Calculated properties

## Be₂CaN₂ (space group I4/mcm)
r2SCAN meta-GGA results
formation energy: -1.27 eV per atom

## CaCdTe2 (space group I-42d), (110) surface
r²SCAN+rVV10 results
surface energy: 0.41 J/m²

## Cu2MgSiTeSe3 (space group Cm)
r2SCAN meta-GGA results
shear modulus: 25 GPa
Young's modulus: 66 GPa

## Ti₈N₅ (space group P4̄m2)
r2SCAN meta-GGA results
formation energy: -1.58 eV per atom

## PtCaGe (space group P2₁3), (110) facet
r2SCAN meta-GGA results
surface energy: 1.00 J/m²

## BaCsPS₄ (space group Pnma)
diffusion Monte Carlo on cohesion (with LDA's fixed nodes, against r²SCAN) results
correction by diffusion Monte Carlo to the cohesive energy: 0.01 eV per atom

## Ca2CoSi2O7 (space group P-421m)
r²SCAN+U results
net magnetic moment: 0.00 μB per atom

## Sc₂OS₂ (space group C2/m)
the RPA on formation and cohesion (on r²SCAN's orbitals) results
formation energy by the RPA: -2.69 eV per atom
cohesive energy by the RPA: 5.85 eV per atom

## Nb₂SrO₆ (space group Pbcn)
HSE06 hybrid DFT results
net magnetic moment: 0.00 μB per atom

## AuSr₂Sb (space group Fm3̄m)
r²SCAN+rVV10 results
density: 6.82 g/cm³
energy above competing phases: 16 meV/atom
cohesive energy: 3.68 eV/atom

## SiH (space group P3̄m1)
derived from diffusion Monte Carlo on cohesion (with LDA's fixed nodes) and from the RPA on formation and cohesion (on r²SCAN's orbitals) results
shortfall of the RPA's cohesive energy: 0.14 eV per atom

## chalcopyrite GaCuSe₂
HSE06 hybrid DFT results
net magnetic moment: 0.00 μB per atom

## V₃B₄ (space group Immm), (112) facet
r2SCAN meta-GGA results
surface energy: 3.05 J/m²

## Bi₂AsS₂ (space group C2/m)
r²SCAN+rVV10 results
net magnetic moment: 0.00 μB per atom

## Sc₂Sb (space group P4/nmm)
the RPA on formation and cohesion (on r²SCAN's orbitals) results
cohesive energy by the RPA: 4.39 eV per atom
formation energy by the RPA: -0.85 eV per atom

## ThCr2Si2-type Co₂BaAs₂
r2SCAN meta-GGA results
volume: 19.8 Å³ per atom

## Co₈Mn₃Si₅ (space group Pm3̄m)
PBEsol+DMFT at 600 K with a fixed double counting, paramagnetic results
paramagnet's gap by DMFT: 0.0 eV
largest instantaneous local moment along one axis by DMFT: 3.53 μB
paramagnet's largest lasting local moment along one axis by DMFT: 3.34 μB

## AlTl₃F₆ (space group R3̄)
r2SCAN meta-GGA results
bulk modulus: 40 GPa

## MnN (space group F4̄3m)
HSE06 hybrid DFT results
computed band gap: 0.00 eV

## Ti3Fe (space group Fm-3m)
the RPA on formation and cohesion (on r²SCAN's orbitals) results
remark: from hcp Ti
formation energy by the RPA: 0.092 eV per atom

## Li₈NaNSe₃ (space group Pm3̄m)
r2SCAN meta-GGA results
bulk modulus: 43 GPa

## Na₄MgS₆C₆N₆ (space group P3̄1c), (101̄0) facet
r2SCAN meta-GGA results
surface energy: 0.19 J/m²

## Ca₂SbF (space group Pmmn)
r2SCAN meta-GGA results
density: 3.62 g/cm³
energy above competing phases: 79 meV/atom
cohesive energy: 4.19 eV/atom

## YZr5N6 (space group C2/m)
r2SCAN meta-GGA results
bulk modulus: 246 GPa

## GaLiK₂F₆ (space group Fm3̄m), (111) facet
r2SCAN meta-GGA results
surface energy: 0.47 J/m²

## Ba₂Cs₂O₃ (space group R3̄m)
r²SCAN+rVV10 results
formation energy: -2.12 eV per atom

## Bi₂GeO₅ (space group Cmc2₁)
r²SCAN+rVV10 results
net magnetic moment: 0.00 μB per atom

## 2H-SnS2 (space group P-3m1)
the RPA on formation and cohesion (on r²SCAN's orbitals) results
remark: from white Sn
formation energy by the RPA: -0.55 eV per atom
experiment: formation enthalpy = -36.7 kcal/mol, or -0.53 eV/atom (berndtite)

## BeNaAsO₄ (space group I4̄)
r2SCAN meta-GGA results
formation energy: -2.08 eV per atom

## Zr₄MgO₉ (space group C2/m)
diffusion Monte Carlo on cohesion (with LDA's fixed nodes) results
cohesive energy by diffusion Monte Carlo: 7.24 eV per atom

## Al₂Th₃C₂ (space group I4/mmm), (112) facet
r2SCAN meta-GGA results
work function: 2.85 eV

## Na₄SiO₄ (space group P1̄)
r2SCAN meta-GGA results
computed band gap: 4.02 eV